First-principles data

Within r2SCAN, Ag6CdAl (P4/mmm) is found to have a formation enthalpy of -0.04 eV/atom. C10H10FeN4O10 (P-1) was studied in B3LYP, where its net magnetization equals 0.11 Bohr magnetons per atom. Within PET-OMat-S (machine-learned potential), MnPtNiGa (F-43m) (at 12 GPa) is found to have a V/N of 12.8 Å3/atom. FeCoMn (Pnma) was studied in PBEsol, where its V/N equals 9.9 Å3/atom. Al7GaP2As6 (Pmm2) was studied in PET-MAD-S 1.6 (machine-learned potential), where its bulk modulus K equals 70 GPa. Sr2RhFeSn2 (P-4m2) was studied in SevenNet-0 (machine-learned potential) (remark: not the ground state; without LO-TO splitting), where its highest phonon wavenumber at q = 0 (without LO–TO splitting) equals 192 cm⁻¹. Within MACE-MPA-0 (machine-learned potential), As2Sb2Se3Te3 (Pm) (remark: doubtful: it relaxed to a cell whose proportions differ from the given one's by over 8%) is found to have a lowest optical phonon frequency at Γ (imaginary shown as negative) of 16.67 cm⁻¹. ZrNiGe4 (P4/mmm) (+2% equibiaxial strain in (001), other strain components zero) was studied in LDA, where its density of states N(E) averaged over approximately E_F ± 0.2 eV equals 0.467 states/eV per atom. TaNbZr2Ti4As4 (Amm2) was studied in MACE-MPA-0 (machine-learned potential), where its lowest optical phonon frequency at Γ (imaginary shown as negative) equals 32.73 cm⁻¹. Within PET-MAD-S 1.6 (machine-learned potential), Hf2NbMo3 (R-3m) (+2% biaxial strain in the (0001) plane) is found to have a V/N of 18.8 Å3/atom. C18H10F3NO6S4 (P-1) (at a pressure of 1 GPa) was studied in HSE06+D3(BJ) (remark: doubtful: the cell isn't fully relaxed), where its calculated minimum direct energy gap equals 1.795 eV and its hole effective mass (harmonic mean over directions) equals 5.901 m₀. Within r²SCAN+SOC, BaMoSe3 (P63/mmc) (at a pressure of 4 GPa) is found to have a density of states N(E) averaged over approximately E_F ± 0.2 eV of 0.393 states/eV per atom, a maximum site-projected spin moment of 1.323 Bohr magnetons and a highest atom-resolved orbital moment m_L in absolute value of 0.037 Bohr magnetons.